Calculations on K2H4SnS2O10 (P-1, triclinic) with r2SCAN meta-GGA yield a density of 2.870 g/cm^3, a mean nearest-neighbor separation of 1.507 angstrom, a unit cell dimension a of 5.770 angstrom, a length of lattice vector b of 6.249 angstrom, a lattice constant c of 7.529 angstrom and a mean Sn-site bond distance (CN = 6) of 2.478 angstrom.
Calculations on LaCo12 (I4/mmm, tetragonal) with PET-OMat-S (machine-learned potential) yield a G_VRH of 62.47 GPa, an isotropic Young's modulus in the Voigt–Reuss–Hill (VRH) scheme of 163.3 GPa, a C11 of 246.1 GPa, a C12 of 63.95 GPa, a C13 of 101.2 GPa and a C33 of 248.5 GPa.
With DFT-LDA, we obtain for U2PdC2 (I4/mmm, tetragonal) a mean atomic volume of 14.6 Å³ per atom.
With mBJ, we obtain for Rb3TcO4 (I-42m) (+2% uniaxial strain along [100], other dimensions held) an average electron effective mass of 3.37 m0.
With HSE06 hybrid DFT, we obtain for Pb3Sn2SSe4 (R3m, rhombohedral) a calculated band-gap energy of 0.34 eV.
With DFT (PBEsol), we obtain for Zr3PdNiCuAl3 (P-6, hexagonal) (+0.75% (11-20) biaxial strain) a mean atomic volume of 16.5 Å³ per atom.
With LDA+U, we obtain for Co2PdSiO4 (Fmm2, orthorhombic) (+3% (001) biaxial strain) a highest spin magnetic moment among all atomic sites of 2.526 μB.
With rev-vdW-DF2, we obtain for Ga2Al3B3P8 (P-6m2, hexagonal) a power reflection coefficient at 589 nm of 42.66 %, an index of refraction n for 589 nm light of 2.858, an extinction coefficient at 589 nm of 2.248, an index of refraction n for 193 nm light of 1.304 and an extinction coefficient at 193 nm of 2.655.
With rev-vdW-DF2, we obtain for SO3 (P21/c, monoclinic) a hole effective mass (harmonic mean over directions) of 3.536 m0.
With DD-RSH-CAM, we obtain for Cu2CdHfSe4 (I-42m) (-1% uniaxial strain along [001]) a calculated band-gap energy of 2.31 eV.
With DFT (PBEsol), we obtain for AuAsSe (P21/m, monoclinic) (pressure: 1.5 GPa) (remark: doubtful) a N(E) within ~0.2 eV of E_F of 0.354 states/eV per atom.
With DFT (PBEsol), we obtain for PbCdSn2Se4 (P2/m, monoclinic) a lowest Γ-point phonon frequency excluding acoustic modes (imaginary reported as negative) of 33.49 cm-1.